First-principles data

r2SCAN run on indium zinc oxide (amorphous, 2 In per 1 Zn), O atom (bonded to 3 In; 3.66 Å from the defect) at an O vacancy holding two H (charge 0; as two H on metals; the missing O was bonded to 2 In and 2 Zn; nearest metals In at 2.1 Å, Zn at 2.2 Å, Zn at 2.3 Å, In at 2.3 Å and Zn at 3.3 Å) (remark: such values missed their lab check; a learned potential made the glass) finished: NQCC C_Q for ¹⁷O = 3.98 MHz, EFG asymmetry parameter η = 0.45
RPBE//rev-vdW-DF2 run on reaction AlH(iPr-amd)* → AlH* + iPr-amd* on Co(0001), iPr-amd: N,N'-diisopropylacetamidinate finished: forward activation barrier from the adsorbed reactant = 0.41 eV